First-principles data

HSE gives CaMnFeGe2 (100) in I-4m2, tetragonal (slab thickness = 7.7 Å) a density of states within about 0.2 eV of the Fermi level of 0.331 states/eV per atom, a spin polarisation near the Fermi level of 22.00 % and a largest spin moment on one atom of 3.788 μB.

optB88-vdW gives the (100) surface of PdGa3 in Cmcm (6.8 Å film) (remark: doubtful) a density of states within about 0.2 eV of the Fermi level of 0.292 states/eV per atom.

N12 predicts that the (110) surface of TiRuRhIn in F-43m (8.8 Å film) has a density of states within about 0.2 eV of the Fermi level of 0.580 states/eV per atom.

r2SCAN+rVV10 gives the (110) surface of ZrNbN in P4/nmm (9.3 Å film) a density of states within about 0.2 eV of the Fermi level of 0.555 states/eV per atom.

TASK predicts that Ti3MoSi4 (110) in Cmc2_1, orthorhombic (slab thickness = 11.7 Å) has a density of states within about 0.2 eV of the Fermi level of 0.575 states/eV per atom.

r²SCAN predicts that Ir3Co2 (10-11) in R-3m, rhombohedral (slab thickness = 9.2 Å) has a density of states within about 0.2 eV of the Fermi level of 1.074 states/eV per atom, a spin polarisation near the Fermi level of -26.17 % and a largest spin moment on one atom of 2.195 μB.

r²SCAN predicts that VPd3 (111) in Pm-3m, cubic (slab thickness = 6.6 Å) (remark: doubtful) has a density of states within about 0.2 eV of the Fermi level of 0.859 states/eV per atom.

HSE12s predicts that the (001) surface of ZrGa2Al3 in C2/c (3.9 Å film) has a density of states within about 0.2 eV of the Fermi level of 0.360 states/eV per atom.

r²SCAN predicts that Hf3Cu (110) in P4/mmm, tetragonal (slab thickness = 8.8 Å) (remark: doubtful) has a density of states within about 0.2 eV of the Fermi level of 1.136 states/eV per atom.

GAM predicts that LaInO in P4/nmm, tetragonal (remark: doubtful) has a density of states within about 0.2 eV of the Fermi level of 0.515 states/eV per atom.

WC predicts that MgSc2B6 (10-10) in P6/mmm, hexagonal (slab thickness = 4.7 Å) has a density of states within about 0.2 eV of the Fermi level of 0.465 states/eV per atom.

HSE predicts that Ti5RhSb2 (101) in I4/mcm, tetragonal (slab thickness = 6.9 Å) has a density of states within about 0.2 eV of the Fermi level of 0.689 states/eV per atom.

r²SCAN predicts that YZr3 in P63/mmc has a density of states within about 0.2 eV of the Fermi level of 0.821 states/eV per atom.

GGA-PBEsol predicts that Pt3Au2Cu4 (100) in C2/m, monoclinic (slab thickness = 8.0 Å) has a density of states within about 0.2 eV of the Fermi level of 0.612 states/eV per atom.

r2SCAN+D4+SOC gives MgLaCuZn (110) in F-43m, cubic (slab thickness = 4.9 Å) a density of states within about 0.2 eV of the Fermi level of 0.636 states/eV per atom.

GGA-PBEsol predicts that the (100) surface of Ni3Cu in Imm2 (3.7 Å film) has a density of states within about 0.2 eV of the Fermi level of 1.448 states/eV per atom and a largest spin moment on one atom of 0.746 μB.